V_O+H near the interface of the HfO2/SiO2/Si(001) stack (model 2), 0.8 Å into the amorphous SiO2 from interface 1, the upper (001) face of Si against SiO2; DFT-r2SCAN (remark: one site in one model; a metastable level in HSE06; the passivant doesn't stay bonded at the defect; includes a wider rearrangement of the stack; its depth differs with its charge; the same calculation in HSE06 missed its lab check); ε(0/-1) − E_VBM, Si: 0.18 eV
N on Si's site near the interface of SiO2 on Si(001), 1.5 Å into the Si from interface 2, at a site bonded to 2 O + 2 Si; DFT-r2SCAN (remark: one site in one model; a nearby site is lower; a lower state of another sort isn't counted; includes a wider rearrangement of the stack; its rebonding leaves an atom further out short of a bond; the same calculation in HSE06 missed its lab check); ε(0/-1) − E_VBM, Si: 0.20 eV